Computed values

- bare CoSi2(111), ending in a Si-Co-Si trilayer, surface Si atom (bonded to 3 Co and 3 Si, and to Sn of the adsorbate; 0.1 Å below the adsorbate-free surface's top heavy atom) beside intact adsorbed SnCl4, coverage 0.91 per nm²: r²SCAN+rVV10 (remark: partly dissociated, with a bond stretched by over 18%; at best metastable, as a reacted form is lower) smallest bonded Si–Co distance 2.22 Å, d_max(Si–Co) 2.26 Å, smallest bonded Si–Si distance 2.52 Å, largest bonded Si–Si distance 2.54 Å, Si(surface)-Sn(adsorbate) bond distance 2.63 Å